[r2SCAN meta-GGA] Cs₂AgGdBr₆ (Fm3̄m, No. 225), element: Br: field gradient Vzz at Br = 12.97 10²¹ V/m², asymmetry η of the gradient at Br = 0.00, quadrupole coupling of ⁷⁹Br = 96.80 MHz, quadrupole resonance frequency of ⁷⁹Br = 48.4 MHz